glassy Ge–Sb–S (29 at.% Ge, 18 at.% Sb and 53 at.% S)
functional: r2SCAN with HSE06's shift
remark: a learned potential made the glass; this method failed a lab check: Tauc gap, between like materials
calculated optical gap E_opt from Tauc extrapolation: 1.19 eV

glassy Zr0.36Ti0.27Hf0.22La0.15Ox
functional: r2SCAN with HSE06's shift
remark: a learned potential made the glass
calculated optical gap E_opt from Tauc extrapolation: 4.50 eV
refractive index at 633 nm: 2.167

amorphous Si62Ti18B15Al5 oxide
functional: r2SCAN with HSE06's shift
remark: a learned potential made the glass
calculated optical gap E_opt from Tauc extrapolation: 5.02 eV
refractive index at 633 nm: 1.597

glassy Al0.44Hf0.31Ga0.25Ox
functional: r2SCAN with HSE06's shift
remark: a learned potential made the glass
calculated optical gap E_opt from Tauc extrapolation: 5.31 eV
refractive index at 633 nm: 1.852

glassy Hf-Mg-Al-O-N (cation ratio Hf:Mg:Al = 74:19:7, N/(N+O) = 0.48)
functional: r2SCAN with HSE06's shift
remark: a learned potential made the glass
calculated optical gap E_opt from Tauc extrapolation: 3.44 eV
refractive index at 633 nm: 2.355

glassy Ti0.38Zr0.3Nb0.19Si0.13Ox
functional: r2SCAN with HSE06's shift
remark: a learned potential made the glass
calculated optical gap E_opt from Tauc extrapolation: 4.22 eV
refractive index at 633 nm: 2.170

glassy Ge–Se–S (47 at.% Ge, 25 at.% Se and 28 at.% S)
functional: r2SCAN with HSE06's shift
remark: a learned potential made the glass; this method failed a lab check: Tauc gap, between like materials
calculated optical gap E_opt from Tauc extrapolation: 1.16 eV

glassy Si0.62Al0.19B0.19Ox
functional: r2SCAN with HSE06's shift
remark: a learned potential made the glass
calculated optical gap E_opt from Tauc extrapolation: 7.19 eV
refractive index at 633 nm: 1.479